| Formula | System | Method | Remark | Magnitude of the vacuum-level offset between the two faces [eV] |
|---|---|---|---|---|
| unsupported (100) nanosheet comprising 6 cationic layers of m-Hf<sub>0.5</sub>Zr<sub>0.5</sub>O<sub>2</sub> (P21/c) | interleaved Hf and Zr planes, top and bottom surfaces each with 4 H<sub>2</sub>O adsorbed per 27 Å² cell | PBEsol on r2SCAN+rVV10 geometries | not checked against measurements; some molecules are loosely bound and turn easily; sensitive to the arrangement of H | 0.09 |
| isolated MgO(110) slab of 10 cation planes built from the B1 (Fm-3m) phase | 2×2 slab, coverage of 2 HCl per 50 Å² on each face | LDA on r2SCAN+rVV10 geometries | not checked against measurements; sensitive to the arrangement of H | 0.00 |
| unsupported (111) nanosheet comprising 5 cationic layers of m-ZrO<sub>2</sub> (P21/c) | H<sub>2</sub>O uptake: 4 per 49 Å² per face | r2SCAN on r2SCAN+rVV10 geometries | not checked against measurements; sensitive to the arrangement of H | 0.00 |
| free-standing wurtzite (P6_3mc) GaN(10-10) slab with 6 cation layers | 2×1 slab, coverage of 5 H<sub>2</sub>O per 33 Å² on each face | LDA on r2SCAN+rVV10 geometries | not checked against measurements; some molecules are loosely bound and turn easily; sensitive to the arrangement of H | 0.02 |
| a free-standing (011) film of 8 cation layers cut from monoclinic (P21/c) HfO2 | with 3 NH3 taken up on each face per 37 Å² cell | PBEsol on r2SCAN+rVV10 geometries | not checked against measurements; sensitive to the arrangement of H | 0.14 |
| a free-standing (111) film of 5 cation layers cut from cubic (fluorite, Fm-3m) CeO2 | with 1 H2O taken up on each face per 51 Å² cell | LDA on r2SCAN+rVV10 geometries | not checked against measurements; sensitive to the arrangement of H | 0.01 |
| unsupported ultrathin film of alpha-phase Al<sub>2</sub>O<sub>3</sub> (corundum, R-3c) consisting of 12 cation layers parallel to (10-10) | indices for (a, b, c) = (4.8, 4.8, 13.0) Å, 9 H<sub>2</sub>O(ads) per 62 Å² on each side | r2SCAN+rVV10 | not checked against measurements; some molecules are loosely bound and turn easily; sensitive to the arrangement of H | 0.01 |
| free-standing (100)-oriented anatase TiO<sub>2</sub> film (I41/amd, 8 cation layers thick) | 2×1 slab, coverage of 4 H<sub>2</sub>O per 72 Å² on each face | PBEsol on r2SCAN+rVV10 geometries | not checked against measurements; sensitive to the arrangement of H | 0.00 |
| β-Ga<sub>2</sub>O<sub>3</sub> film (C2/m phase, (010) orientation, free-standing, 10 cation layers) | indices for (a, b, c) = (12.2, 3.0, 5.8) Å, 4 H<sub>2</sub>O(ads) per 69 Å² on each side | PBEsol on r2SCAN+rVV10 geometries | not checked against measurements; sensitive to the arrangement of H | 0.00 |